Calculated properties

HSE06 gives the Mg_B–C_N center in hexagonal boron nitride (at the measured lattice, charge +1, spin 1/2, about Cs symmetry, nucleus: B with 3 N at 1.44 to 1.45 Å, 1.44 Å from the atom with the most spin, mean of 2 alike) (remark: in a test radical the isotropic part was over 25% off the all-electron value) a ¹¹B isotropic HFCC of -8.94 MHz and a ¹¹B anisotropic hyperfine constant b (A∥ = a + 2b) of 3.52 MHz.